Computed values

PbCl2·2H2O (P1), treated as non-magnetic by r2SCAN+rVV10 -> formation energy per atom -1.19 eV per atom
Ba1 O6 Ru1 Te1 (P312) by r2SCAN -> formation energy per atom -1.71 eV per atom
K1 Mn1 Sb2 Zn1 (I-4m2) by r2SCAN -> formation energy per atom -0.38 eV per atom
LiMgVO4 (Cmcm) by PBE -> formation energy per atom -2.53 eV per atom
Au3 C6 K1 N6 Ni1 (P312) by r2SCAN -> formation energy per atom 0.13 eV per atom
Au3 Te2 Tl2 (Pmmn) by r2SCAN+rVV10 -> formation energy per atom -0.15 eV per atom
S4 Zr3 (Pm-3m) by r2SCAN+rVV10 -> formation energy per atom -1.75 eV per atom
Ir1 K1 Se2 (R-3m) by PBE -> formation energy per atom -0.62 eV per atom
B3 Li1 (P4/mbm) by r2SCAN -> formation energy per atom -0.28 eV per atom
F4 O4 Ti3 (C2) by r2SCAN+rVV10 -> formation energy per atom -3.49 eV per atom
tolbachite (cupric chloride) (C2/m) by r2SCAN+rVV10 -> formation energy per atom -0.80 eV per atom [lab value: formation enthalpy = -220 kJ/mol (298 K)]
Al9 Ba1 Ni2 (P6/mmm) by r2SCAN -> formation energy per atom -0.40 eV per atom